Computed values

Formula  Space group  Theory  Result
Y5SnSe4  I4/m  r2SCAN+rVV10  calculated band gap 0.00 eV
zirconium nickel phosphide Zr9Ni2P4  P4/mbm  r²SCAN  states at the Fermi level 0.95 per eV per atom
calcium lanthanum silver selenide CaLaAgSe3  P21/m  r2SCAN+rVV10  hole mass (along b) 0.35 m_e; hole mass (along a) 5.9 m_e
Zr2Pt2Cu2InAl  P-4m2  r²SCAN  calculated band gap 0.00 eV
Mg2HgS3  Fdd2  r²SCAN  mean Bader charge (Mg) 1.68 e; mean Bader charge (Hg) 0.59 e; mean Bader charge (S) -1.31 e
calcium titanium iridium silicide Ca2TiIr4Si3  P-4m2  r²SCAN  field gradient Vzz (Ca) 0.96 ×10²¹ V/m²; field gradient's asymmetry (Ca) 0.15; quadrupole coupling size (Ca) 0.947 MHz; highest NQR line (Ca) 0.203 MHz; field gradient Vzz (Ti) 0.84 ×10²¹ V/m²; field gradient's asymmetry (Ti) 0.00
MgFe2(PO4)2(OH)2·8H2O  P-1  r2SCAN+U  field gradient Vzz (Mg) 0.64 ×10²¹ V/m²; field gradient's asymmetry (Mg) 0.47; quadrupole coupling size (Mg) 3.10 MHz; highest NQR line (Mg) 0.894 MHz; field gradient Vzz (P) -1.06 ×10²¹ V/m²; field gradient's asymmetry (P) 0.70
intermetallic Y2CoAl8  P4/mmm  r²SCAN  energy of formation -0.45 eV/atom
intermetallic Sc3Zr2Ag3  Immm  r²SCAN  resistivity times mean free path along worst axis 17.5 ×10⁻¹⁶ Ω m²
rhodium tin sulfide RhSn4S8  R-3m  r²SCAN  hydrostatic bulk modulus 56.6 GPa
lutetium tungsten oxide Lu2WO6  P212121  r²SCAN  field gradient Vzz (W) 15.7 ×10²¹ V/m²; field gradient's asymmetry (W) 0.55
YbAgGe  P-62m  r²SCAN  field gradient Vzz (Ag) 2.09 ×10²¹ V/m²; field gradient's asymmetry (Ag) 0.51
rubidium copper indium chloride Rb2CuInCl6  Fm-3m  r2SCAN+rVV10  electrons per atom (filled shells, In 5p) 1.4; electrons per atom (filled shells, Cl 3p) 5.6; band centre from the valence band top (filled shells, Cl 3p) -3.60 eV
lanthanum bismuth telluride La4Bi2Te  I-42d  r2SCAN+rVV10  interband ε2 (0.5 eV) 54; interband ε2 (0.75 eV) 48; interband ε2 (1 eV) 26; interband ε2 (1.25 eV) 16; interband ε2 (1.5 eV) 10; interband ε2 (2 eV) 4.9
lanthanum rhodium silicide LaRhSi  P21/c  r²SCAN  field gradient Vzz (Si) -4.40 ×10²¹ V/m²; field gradient's asymmetry (Si) 0.87
LiTlThTe3  Cmcm  r2SCAN+rVV10  calculated least direct gap 1.83 eV; calculated band gap with spin-orbit coupling 1.59 eV